MACE-MPA-0 (machine-learned potential) run on PtFeHf2Sb2 (I-42d), under biaxial strain of +2.4% in the (001) plane, other dimensions fixed finished: E_strain = 20.14 meV atom⁻¹, mean in-plane normal stress in the tension-positive convention = 6.200 GPa
EAM (force field) run on Mo6W (C2/m), (001) in-plane biaxial strain of +0.8% finished: E_strain = 2.817 meV atom⁻¹, mean in-plane normal stress in the tension-positive convention = 3.589 GPa
PET-OMAD-S (machine-learned potential) run on Zn5Cd2Te7 (R3m), under biaxial strain of +1% in the (0001) plane, other dimensions fixed finished: E_strain = 1.949 meV atom⁻¹, mean in-plane normal stress in the tension-positive convention = 1.015 GPa
r²SCAN run on Ga2In3As3Sb2 (Imm2), +3% [010] uniaxial strain finished: E_strain = 6.058 meV atom⁻¹, σ (uniaxial, tension positive) = 2.260 GPa
r²SCAN+D3(BJ) run on ZrHfSeO5 (Pm), -1.5% [010] uniaxial strain finished: E_strain = 2.849 meV atom⁻¹, σ (uniaxial, tension positive) = -4.496 GPa
r²SCAN+D3(BJ) run on TiZr2S2Se4 (P3m1), under biaxial strain of +2% in the (0001) plane, other dimensions fixed finished: E_strain = 8.468 meV atom⁻¹, mean in-plane normal stress in the tension-positive convention = 2.825 GPa
MACE-MPA-0 (machine-learned potential) run on W3CrTa4N4 (I4mm), (001) in-plane biaxial strain of +3% finished: E_strain = 31.96 meV atom⁻¹, mean in-plane normal stress in the tension-positive convention = 13.44 GPa
SevenNet-0 (machine-learned potential) run on Mg4RbSb3 (P4/mmm), uniaxially strained by +1% along [001], zero transverse strain finished: E_strain = 0.212 meV atom⁻¹, σ (uniaxial, tension positive) = 0.190 GPa
SevenNet-l3i5 (machine-learned potential) run on Co4NiGe2 (R-3m), (0001) in-plane biaxial strain of -1.5% finished: E_strain = 6.107 meV atom⁻¹, mean in-plane normal stress in the tension-positive convention = -5.367 GPa
PET-OMat-S (machine-learned potential) run on In3YLa2S6 (C2/m), (010) in-plane biaxial strain of +0.75% finished: E_strain = 0.788 meV atom⁻¹, mean in-plane normal stress in the tension-positive convention = 0.589 GPa
SevenNet-0 (machine-learned potential) run on MgZnSiAl2 (I4mm), +1% [110] uniaxial strain finished: E_strain = 0.312 meV atom⁻¹, σ (uniaxial, tension positive) = 0.558 GPa
PET-OMat-S (machine-learned potential) run on TiAuAl (P63/mmc), +1.5% biaxial strain in the (10-10) plane, other dimensions held finished: E_strain = 6.165 meV atom⁻¹, mean in-plane normal stress in the tension-positive convention = 3.849 GPa
r²SCAN run on In2Si2O7 (Fd-3m), +1% biaxial strain in the (001) plane finished: E_strain = 2.756 meV atom⁻¹, mean in-plane normal stress in the tension-positive convention = 4.996 GPa
rigid-ion Morse (force field) run on B1 zinc oxide, -1% [111] uniaxial strain finished: E_strain = 0.861 meV atom⁻¹, σ (uniaxial, tension positive) = -3.029 GPa
PET-OMat-S (machine-learned potential) run on Al8Au2PdZnY4 (Cm), -1.5% [001] uniaxial strain finished: E_strain = 1.952 meV atom⁻¹, σ (uniaxial, tension positive) = -2.121 GPa
SevenNet-l3i5 (machine-learned potential) run on HgCdZn3SeTe4 (Pm), uniaxially strained by +3% along [010], zero transverse strain finished: E_strain = 5.334 meV atom⁻¹, σ (uniaxial, tension positive) = 1.795 GPa
r²SCAN+D3(BJ) run on C2N2Te3 (Pnma), under biaxial strain of +3.6% in the (100) plane, other dimensions fixed finished: E_strain = 4.975 meV atom⁻¹, mean in-plane normal stress in the tension-positive convention = 0.761 GPa
r²SCAN run on RhTa5 (Cmmm), +2% [100] uniaxial strain finished: E_strain = 3.193 meV atom⁻¹, σ (uniaxial, tension positive) = 3.101 GPa
PET-OMat-S (machine-learned potential) run on Ni2Co4Ir (R3m), (0001) in-plane biaxial strain of -1% finished: E_strain = 3.530 meV atom⁻¹, mean in-plane normal stress in the tension-positive convention = -4.952 GPa
PET-MAD-S 1.6 (machine-learned potential) run on Li6UO6 (R-3m), +3% biaxial strain in the (0001) plane finished: E_strain = 11.38 meV atom⁻¹, mean in-plane normal stress in the tension-positive convention = 5.108 GPa
SevenNet-l3i5 (machine-learned potential) run on PtRhMo2 (Cmmm), shear strain of +2.25% between the [100] and [010] directions finished: E_strain = 3.100 meV atom⁻¹, shear component of the stress tensor = 2.891 GPa
PET-OMAD-S+D3(BJ) (machine-learned potential) run on wurtzite zinc sulfide (P63mc), shear strain of +3.6% between the [1-100] and [11-20] directions finished: E_strain = 2.500 meV atom⁻¹, shear component of the stress tensor = 1.194 GPa
rVV10 run on C6H8O4 (P1), (010) in-plane biaxial strain of +3.6% finished: E_strain = 1.916 meV atom⁻¹, mean in-plane normal stress in the tension-positive convention = 1.001 GPa
MACE-MPA-0 (machine-learned potential) run on RuTiHf2 (P4/mmm), (001) in-plane biaxial strain of +1.5% finished: E_strain = 5.457 meV atom⁻¹, mean in-plane normal stress in the tension-positive convention = 3.108 GPa
PBEsol run on Mn2FeAl3 (P4/mmm), +1% biaxial strain in the (001) plane (remark: doubtful) finished: E_strain = 1.566 meV atom⁻¹
MACE-MPA-0 (machine-learned potential) run on Mn3CoFe6Ni6 (I4mm), +1.5% uniaxial strain along [001] finished: E_strain = 1.122 meV atom⁻¹, σ (uniaxial, tension positive) = 2.105 GPa
PET-OMAD-S (machine-learned potential) run on Cu4Al2InBS8 (C2), -1% biaxial strain in the (001) plane finished: E_strain = 1.667 meV atom⁻¹, mean in-plane normal stress in the tension-positive convention = -1.508 GPa
PET-MAD-S 1.6 (machine-learned potential) run on Al2W5C3 (R-3m), (11-20) in-plane biaxial strain of -4.5% finished: E_strain = 74.81 meV atom⁻¹, mean in-plane normal stress in the tension-positive convention = -21.03 GPa
LDA run on zinc-blende gallium antimonide, (001) in-plane biaxial strain of -1.6% finished: E_strain = 4.122 meV atom⁻¹, mean in-plane normal stress in the tension-positive convention = -1.516 GPa
SevenNet-l3i5 (machine-learned potential) run on Mg6Te5Se (C2/m), -1.2% [010] uniaxial strain finished: E_strain = 0.786 meV atom⁻¹, σ (uniaxial, tension positive) = -0.825 GPa
LDA run on phi-AgIn2 (I4/mcm), -1.5% uniaxial strain along [001] (remark: doubtful: the k-mesh, or the interpolation on it, may be too coarse) finished: E_strain = 0.877 meV atom⁻¹, σ (uniaxial, tension positive) = -0.688 GPa
SevenNet-l3i5 (machine-learned potential) run on Zn2Ni2NbTi (P-3m1), (0001) in-plane biaxial strain of +0.75% finished: E_strain = 1.324 meV atom⁻¹, mean in-plane normal stress in the tension-positive convention = 2.034 GPa